formula & space group & functional & remark & result \\
\hline
Mn2AlSi & I4/mmm & PBEsol & - & elastic stiffness constant C$_{12}$ 187.4 GPa; elastic stiffness constant C$_{13}$ 132.6 GPa; elastic stiffness constant C$_{33}$ 193.5 GPa; elastic stiffness constant C$_{44}$ 125.9 GPa; highest spin moment of any atom 1.988 μ_B; Poisson's ratio (Hill) 0.286 \\
PdNi & P3m1 & PBEsol & - & elastic stiffness constant C$_{12}$ 165.1 GPa; elastic stiffness constant C$_{13}$ 139.6 GPa; elastic stiffness constant C$_{33}$ 342.8 GPa; elastic stiffness constant C$_{44}$ 60.66 GPa; highest spin moment of any atom 0.818 μ_B; Poisson's ratio (Hill) 0.339 \\
GaCoRuTa & F$\bar{4}$3m & r²SCAN & - & elastic stiffness constant C$_{12}$ 194.9 GPa; elastic stiffness constant C$_{44}$ 122.5 GPa; highest spin moment of any atom 1.145 μ_B; Poisson's ratio (Hill) 0.332; aggregate compressional wave velocity V$_{P}$ 5.301 km/s; speed of sound (shear waves, polycrystal) 2.656 km/s \\
IrCoGe2 & Fm-3m & PBEsol & - & elastic stiffness constant C$_{12}$ 176.7 GPa; elastic stiffness constant C$_{44}$ 40.89 GPa; highest spin moment of any atom 1.152 μ_B; Poisson's ratio (Hill) 0.411; aggregate compressional wave velocity V$_{P}$ 4.505 km/s; speed of sound (shear waves, polycrystal) 1.752 km/s \\
MnSbTe & P3m1 & rVV10 & - & elastic stiffness constant C$_{12}$ 18.20 GPa; elastic stiffness constant C$_{13}$ 28.83 GPa; elastic stiffness constant C$_{33}$ 51.85 GPa; elastic stiffness constant C$_{44}$ 12.09 GPa; highest spin moment of any atom 3.001 μ_B; Poisson's ratio (Hill) 0.327 \\
MnFeAl & I4mm & PBEsol & - & elastic stiffness constant C$_{12}$ 78.34 GPa; elastic stiffness constant C$_{13}$ 189.6 GPa; elastic stiffness constant C$_{33}$ 173.1 GPa; elastic stiffness constant C$_{44}$ 197.9 GPa; highest spin moment of any atom 0.282 μ_B; Poisson's ratio (Hill) 0.286 \\
NiPdFe & I4mm & PBEsol & - & elastic stiffness constant C$_{12}$ 100.2 GPa; elastic stiffness constant C$_{13}$ 170.2 GPa; elastic stiffness constant C$_{33}$ 278.6 GPa; elastic stiffness constant C$_{44}$ 119.5 GPa; highest spin moment of any atom 2.802 μ_B; Poisson's ratio (Hill) 0.315 \\
ZnCoMn$_{2}$ & F$\bar{4}$3m & PBEsol & doubtful & elastic stiffness constant C$_{12}$ 138.7 GPa; elastic stiffness constant C$_{44}$ 128.8 GPa; highest spin moment of any atom 2.638 μ_B; Poisson's ratio (Hill) 0.300; aggregate compressional wave velocity V$_{P}$ 5.516 km/s; speed of sound (shear waves, polycrystal) 2.948 km/s \\
VMgN$_{2}$ & R$\bar{3}$m & PBEsol & - & elastic stiffness constant C$_{12}$ 86.11 GPa; elastic stiffness constant C$_{13}$ 119.1 GPa; elastic stiffness constant C$_{33}$ 466.0 GPa; elastic stiffness constant C$_{44}$ 150.8 GPa; highest spin moment of any atom 0.128 μ_B; Poisson's ratio (Hill) 0.203 \\
CoRh & I4$_{1}$/amd & PBEsol & - & elastic stiffness constant C$_{12}$ 175.7 GPa; elastic stiffness constant C$_{13}$ 176.3 GPa; elastic stiffness constant C$_{33}$ 376.3 GPa; elastic stiffness constant C$_{44}$ 168.4 GPa; highest spin moment of any atom 1.444 μ_B; Poisson's ratio (Hill) 0.272 \\
FeTaZr$_{2}$ & P4mm & PBEsol & - & elastic stiffness constant C$_{12}$ 89.18 GPa; elastic stiffness constant C$_{13}$ 117.4 GPa; elastic stiffness constant C$_{33}$ 153.1 GPa; elastic stiffness constant C$_{44}$ 55.69 GPa; highest spin moment of any atom 0.852 μ_B; Poisson's ratio (Hill) 0.352 \\
Ni$_{2}$PdCo & P3m1 & PBEsol & - & elastic stiffness constant C$_{12}$ 166.1 GPa; elastic stiffness constant C$_{13}$ 140.4 GPa; elastic stiffness constant C$_{33}$ 374.7 GPa; elastic stiffness constant C$_{44}$ 63.56 GPa; highest spin moment of any atom 1.859 μ_B; Poisson's ratio (Hill) 0.331 \\
MnSi2 & I4/mmm & r²SCAN & - & elastic stiffness constant C$_{12}$ 168.1 GPa; elastic stiffness constant C$_{13}$ 109.7 GPa; elastic stiffness constant C$_{33}$ 486.6 GPa; elastic stiffness constant C$_{44}$ 190.3 GPa; highest spin moment of any atom 1.160 μ_B; orbital magnetic moment of the most magnetic element 0.002 μ_B \\
AuNiPd$_{2}$ & R$\bar{3}$m & PBEsol & - & elastic stiffness constant C$_{12}$ 159.4 GPa; elastic stiffness constant C$_{13}$ 140.0 GPa; elastic stiffness constant C$_{33}$ 301.5 GPa; elastic stiffness constant C$_{44}$ 54.69 GPa; highest spin moment of any atom 0.881 μ_B; Poisson's ratio (Hill) 0.362 \\
RhCrHf$_{2}$ & P4/mmm & PBEsol & - & elastic stiffness constant C$_{12}$ 138.5 GPa; elastic stiffness constant C$_{13}$ 117.0 GPa; elastic stiffness constant C$_{33}$ 290.6 GPa; elastic stiffness constant C$_{44}$ 71.92 GPa; highest spin moment of any atom 1.026 μ_B; Poisson's ratio (Hill) 0.316 \\
Pt$_{2}$CoHf & I4/mmm & PBEsol & - & elastic stiffness constant C$_{12}$ 204.9 GPa; elastic stiffness constant C$_{13}$ 172.3 GPa; elastic stiffness constant C$_{33}$ 376.6 GPa; elastic stiffness constant C$_{44}$ 125.7 GPa; highest spin moment of any atom 1.403 μ_B; Poisson's ratio (Hill) 0.300 \\
RhIrMnHf & F$\bar{4}$3m & PBEsol & - & elastic stiffness constant C$_{12}$ 188.1 GPa; elastic stiffness constant C$_{44}$ 110.9 GPa; highest spin moment of any atom 3.872 μ_B; Poisson's ratio (Hill) 0.353; aggregate compressional wave velocity V$_{P}$ 4.586 km/s; speed of sound (shear waves, polycrystal) 2.183 km/s \\
AlFeRuTi & F$\bar{4}$3m & PBEsol & - & elastic stiffness constant C$_{12}$ 146.1 GPa; elastic stiffness constant C$_{44}$ 106.4 GPa; highest spin moment of any atom 0.804 μ_B; Poisson's ratio (Hill) 0.291; aggregate compressional wave velocity V$_{P}$ 6.781 km/s; speed of sound (shear waves, polycrystal) 3.679 km/s \\
Pt$_{2}$CoRh & R$\bar{3}$m & PBEsol & - & elastic stiffness constant C$_{12}$ 196.4 GPa; elastic stiffness constant C$_{13}$ 169.8 GPa; elastic stiffness constant C$_{33}$ 440.2 GPa; elastic stiffness constant C$_{44}$ 105.6 GPa; highest spin moment of any atom 1.889 μ_B; Poisson's ratio (Hill) 0.306 \\
CoIrTiSi & F$\bar{4}$3m & PBEsol & not the ground state & elastic stiffness constant C$_{12}$ 210.9 GPa; elastic stiffness constant C$_{44}$ 110.7 GPa; highest spin moment of any atom 1.458 μ_B; Poisson's ratio (Hill) 0.358; aggregate compressional wave velocity V$_{P}$ 5.649 km/s; speed of sound (shear waves, polycrystal) 2.654 km/s \\
FeLuNO & P4/mmm & PBEsol & - & elastic stiffness constant C$_{12}$ 106.3 GPa; elastic stiffness constant C$_{13}$ 90.94 GPa; elastic stiffness constant C$_{33}$ 462.1 GPa; elastic stiffness constant C$_{44}$ 96.54 GPa; highest spin moment of any atom 3.349 μ_B; Poisson's ratio (Hill) 0.247 \\
RhIr$_{2}$Fe & I4/mmm & PBEsol & - & elastic stiffness constant C$_{12}$ 234.2 GPa; elastic stiffness constant C$_{13}$ 207.6 GPa; elastic stiffness constant C$_{33}$ 445.9 GPa; elastic stiffness constant C$_{44}$ 219.8 GPa; highest spin moment of any atom 2.594 μ_B; Poisson's ratio (Hill) 0.259 \\
GaMn$_{2}$Mo & Fm$\bar{3}$m & PBEsol & - & elastic stiffness constant C$_{12}$ 201.5 GPa; elastic stiffness constant C$_{44}$ 130.7 GPa; highest spin moment of any atom 0.623 μ_B; Poisson's ratio (Hill) 0.318; aggregate compressional wave velocity V$_{P}$ 6.508 km/s; speed of sound (shear waves, polycrystal) 3.362 km/s \\
SnCoRhTi & F$\bar{4}$3m & r²SCAN & not the ground state & elastic stiffness constant C$_{12}$ 152.2 GPa; elastic stiffness constant C$_{44}$ 102.7 GPa; highest spin moment of any atom 1.650 μ_B; Poisson's ratio (Hill) 0.324 \\
tetragonal Rh$_{2}$MnSb & - & PBEsol & - & elastic stiffness constant C$_{12}$ 143.6 GPa; elastic stiffness constant C$_{13}$ 169.8 GPa; elastic stiffness constant C$_{33}$ 291.0 GPa; elastic stiffness constant C$_{44}$ 84.45 GPa; highest spin moment of any atom 3.664 μ_B; Poisson's ratio (Hill) 0.329 \\
GaNiPdMn & I$\bar{4}$m2 & PBEsol & - & elastic stiffness constant C$_{12}$ 155.6 GPa; elastic stiffness constant C$_{13}$ 150.1 GPa; elastic stiffness constant C$_{33}$ 237.0 GPa; elastic stiffness constant C$_{44}$ 86.25 GPa; highest spin moment of any atom 3.500 μ_B; Poisson's ratio (Hill) 0.341 \\
CoRuMnV & F$\bar{4}$3m & PBEsol & - & elastic stiffness constant C$_{12}$ 191.7 GPa; elastic stiffness constant C$_{44}$ 120.6 GPa; highest spin moment of any atom 3.074 μ_B; Poisson's ratio (Hill) 0.326; aggregate compressional wave velocity V$_{P}$ 6.261 km/s; speed of sound (shear waves, polycrystal) 3.179 km/s \\
Co$_{2}$TiSc & Fm$\bar{3}$m & PBEsol & - & elastic stiffness constant C$_{12}$ 99.26 GPa; elastic stiffness constant C$_{44}$ 57.05 GPa; highest spin moment of any atom 0.628 μ_B; Poisson's ratio (Hill) 0.313; aggregate compressional wave velocity V$_{P}$ 6.018 km/s; speed of sound (shear waves, polycrystal) 3.137 km/s \\
CrAgTe$_{2}$ & R$\bar{3}$m & PBEsol & - & elastic stiffness constant C$_{12}$ 25.70 GPa; elastic stiffness constant C$_{13}$ 42.02 GPa; elastic stiffness constant C$_{33}$ 179.2 GPa; elastic stiffness constant C$_{44}$ 2.74 GPa; highest spin moment of any atom 3.015 μ_B; Poisson's ratio (Hill) 0.398 \\
AlCoMoTi & F$\bar{4}$3m & PBEsol & - & elastic stiffness constant C$_{12}$ 156.0 GPa; elastic stiffness constant C$_{44}$ 66.64 GPa; Poisson's ratio (Hill) 0.396 \\
MnFeGa & I4mm & PBEsol & - & elastic stiffness constant C$_{12}$ 75.70 GPa; elastic stiffness constant C$_{13}$ 147.9 GPa; elastic stiffness constant C$_{33}$ 240.6 GPa; elastic stiffness constant C$_{44}$ 145.7 GPa; highest spin moment of any atom 0.767 μ_B; Poisson's ratio (Hill) 0.249 \\
GaPt$_{2}$Fe & I4/mmm & PBEsol & - & elastic stiffness constant C$_{12}$ 203.6 GPa; elastic stiffness constant C$_{13}$ 168.8 GPa; elastic stiffness constant C$_{33}$ 300.8 GPa; elastic stiffness constant C$_{44}$ 76.40 GPa; highest spin moment of any atom 2.954 μ_B; Poisson's ratio (Hill) 0.353 \\